Calculated properties

We ran r2SCAN+rVV10 on a gain peak (mostly the O-H stretch of weakly hydrogen-bonded OH bonded to Si and Y) in the infrared difference spectrum (after less before, reacting groups only, field normal to the surface, 20 cm-1 line width) of the step Y-O-H* + HfCl4 → Y-O-HfCl3* + HCl (earlier: YCp3 binds at O-H and loses Cp as CpH, then H2O replaces the grafted group's Cp with OH, releasing CpH (twice)) on α-cristobalite SiO2(101) with 4.9 single silanols per nm² (1.6 nm² cell) (remark: such values missed their lab check in r2SCAN+rVV10; one OH had gained or lost an atom beforehand, which the equation doesn't show; noisy force constants; the product may have lower forms) and found that its harmonic frequency ω is 3632 cm-1.